Task: estimate the r2SCAN + T-matrix and Boltzmann transport result for a nickel-for-indium substitution (Ni<sub>In</sub>) in zinc-blende indium arsenide [F-43m] (charge q = 0, 2S = 3) (remark: this method missed its lab check; leaves out scattering by the defect's spin or reorientation; the change in the bonds probably reaches beyond the atoms calculated; the host's gap nearly or wholly closes in this functional).
Answer: phononic thermal conductivity at 300 K with 1 × 10¹⁷ defects per cubic centimeter 24.2 W/m-K, k<sub>L</sub> (300 K, defect conc. 1e18 cm⁻³) 24.0 W/m-K, phonon thermal conductivity at 300 K and a defect density of 1 × 10¹⁹ cm⁻³ 22.9 W/m-K, κ<sub>ph</sub> (T = 300 K, N<sub>def</sub> = 1 × 10²⁰ cm⁻³) 17.0 W/m-K and lattice thermal conductivity at 300 K for a defect concentration of 1 × 10²¹ cm⁻³ 7.94 W/m-K

Task: estimate the HSE06 (partly with r2SCAN force constants) + T-matrix and Boltzmann transport result for an aluminum-for-carbon substitution (Al<sub>C</sub>) in 4H-silicon carbide (4H, Al on the C(h) site, off-center (interstitial–vacancy-like), q = +4, 1 unpaired electron, 1×10²⁰ cm⁻³, no free-carrier scattering) (remark: the same calculation in r2SCAN missed its lab check on dopants that give free carriers; the defect's scattering is probably a little low; leaves out scattering by the defect's spin or reorientation; rough, as its electronic state depends on the k-points).
Answer: 300 K lattice thermal conductivity k<sub>⊥c</sub> 129 W/m-K and lattice thermal conductivity along the c axis at 300 K 117 W/m-K

Task: estimate the HSE06 (partly with r2SCAN force constants) + T-matrix and Boltzmann transport result for a nickel-for-gallium substitution (Ni<sub>Ga</sub>) in wurtzite gallium nitride [P6<sub>3</sub>mc] (q = -1, S = 2/2, n<sub>def</sub> = 1×10²⁰ cm⁻³, without phonon–carrier scattering, orientational average) (remark: the same calculation in r2SCAN missed its lab check on dopants that give free carriers; leaves out scattering by the defect's spin or reorientation; from a small supercell, whose images affect the defect strongly).
Answer: LTC at 300 K with the defect modelled solely by its mass difference ΔM 227 W/m-K

Q: What does r2SCAN + T-matrix and Boltzmann transport give for P on Be's site in wurtzite BeO [P63mc] (charge +1, no free-carrier scattering, averaged over directions) (remark: this method missed its lab check on dopants that give free carriers; the defect's scattering is probably a little low)?
A: The phononic thermal conductivity at 300 K with 1 × 10¹⁷ defects per cubic centimeter is 352 W/m-K, the k<sub>L</sub> (300 K, defect conc. 1e18 cm⁻³) is 343 W/m-K, the phonon thermal conductivity at 300 K and a defect density of 1 × 10¹⁹ cm⁻³ is 281 W/m-K, the κ<sub>ph</sub> (T = 300 K, N<sub>def</sub> = 1 × 10²⁰ cm⁻³) is 114 W/m-K and the lattice thermal conductivity at 300 K for a defect concentration of 1 × 10²¹ cm⁻³ is 24.8 W/m-K.

Q: What does r2SCAN + T-matrix and Boltzmann transport give for a cerium-for-gallium substitution (Ce<sub>Ga</sub>) in ZnInGaO<sub>4</sub> (indium gallium zinc oxide) [R3m] (ordered cell, q = +1, no phonon-electron scattering, n<sub>def</sub> = 1e20 cm⁻³, isotropic average) (remark: this method missed its lab check on dopants that give free carriers; the defect's scattering is probably a little low; the real, disordered material conducts heat much less well)?
A: The lattice thermal conductivity κ<sub>L</sub> at 300 K for a boundary mean free path of 20 nm is 4.83 W/m-K, the lattice thermal conductivity κ<sub>L</sub> at 300 K for a boundary mean free path of 100 nm is 7.91 W/m-K and the lattice thermal conductivity κ<sub>L</sub> at 300 K for a boundary mean free path of 1000 nm is 13.0 W/m-K.

Q: What does HSE06 (partly with r2SCAN force constants) + T-matrix and Boltzmann transport give for a tantalum-for-aluminum substitution (Ta<sub>Al</sub>) in zinc-blende aluminum phosphide (q = +2, n<sub>def</sub> = 1 × 10²⁰ cm⁻³, no scattering by free carriers) (remark: the same calculation in r2SCAN missed its lab check on dopants that give free carriers; from a small supercell, whose images affect the defect strongly)?
A: The LTC at 300 K with the defect modelled solely by its mass difference ΔM is 40.2 W/m-K.

Task: estimate the PBEsol (partly with r2SCAN force constants) + T-matrix and Boltzmann transport result for interstitial magnesium (Mg<sub>i</sub>) in monoclinic hafnium oxide [P2<sub>1</sub>/c] (defect charge +2, conc. 1E20 cm-3, w/o free-carrier scattering, directional avg.) (remark: the same calculation in r2SCAN missed its lab check on dopants that give free carriers; the defect's scattering is probably a little low; the host's anharmonic force constants fit less well than usual).
Answer: lattice thermal conductivity at 300 K with defect scattering from force-constant changes only (defect mass neglected) 10.8 W/m-K

Task: estimate the HSE06 (partly with r2SCAN force constants) + T-matrix and Boltzmann transport result for a germanium-for-tellurium substitution (Ge<sub>Te</sub>) in sphalerite zinc telluride (defects of charge -2, ignoring scattering from mobile carriers) (remark: the same calculation in r2SCAN missed its lab check on dopants that give free carriers; the defect's scattering is probably a little low; the change in the bonds probably reaches beyond the atoms calculated).
Answer: phononic thermal conductivity at 300 K with 1 × 10¹⁷ defects per cubic centimeter 17.9 W/m-K, k<sub>L</sub> (300 K, defect conc. 1e18 cm⁻³) 17.9 W/m-K, phonon thermal conductivity at 300 K and a defect density of 1 × 10¹⁹ cm⁻³ 17.5 W/m-K, κ<sub>ph</sub> (T = 300 K, N<sub>def</sub> = 1 × 10²⁰ cm⁻³) 14.5 W/m-K and lattice thermal conductivity at 300 K for a defect concentration of 1 × 10²¹ cm⁻³ 7.26 W/m-K